Simulation summary

* MoC [P-6m2, hexagonal], Rh impurity, chemical potentials bounded by the elemental phases or spontaneous vacancy formation, competing compounds not considered: RPBE on r2SCAN geometries (remark: the same calculation in r2SCAN missed its lab check) Mo-rich equilibrium activation enthalpy of diffusion via V_Mo, with its most stable site as the zero of energy 8.28 eV, C-rich equilibrium activation enthalpy of diffusion via V_Mo, with its most stable site as the zero of energy 7.91 eV